Calculated properties

| Crystal | Space group | Theory | Heat of formation [eV/atom] | measured |
|---|---|---|---|---|
| As$_{24}$Co$_{23}$PtRh$_{24}$ | Pm | r2SCAN | -0.2 | - |
| double perovskite O$_{6}$SbSmSr$_{2}$ | - | r2SCAN | -2.9 | - |
| ZrSnF6 | P2/c | r2SCAN | -3.4 | - |
| BS | P63/mmc | optB86b-vdW | -0.5 | - |
| β-thorium silicate | - | r2SCAN+rVV10 | -3.7 | formation enthalpy = -2110.8 kJ/mol, or -3.6462 eV/atom (huttonite, 298.15 K) |
| Cu$_{3}$S$_{4}$V | P$\bar{4}$3m | HSE06 | -0.7 | - |
| As$_{2}$LaPd$_{2}$ | I4/mmm | r2SCAN | -1.0 | - |
| Ti15CrSi16 | Cm | r2SCAN | -0.7 | - |
| Y2Ti2O5S2 | I4/mmm | r2SCAN+rVV10 | -3.3 | - |
| La2InTe | P4/mmm | r2SCAN | -1.1 | - |
| BN$_{4}$Zr$_{5}$ | C2/m | r2SCAN | -1.7 | - |
| 1T-chromium diselenide | - | r2SCAN+U+rVV10 | -0.5 | - |